{"formula": "SrB2H6", "sg": "R3m, No. 160", "xc": "optB86b-vdW", "density [g/cm³]": 2.09, "energy above competing phases [meV/atom]": 25}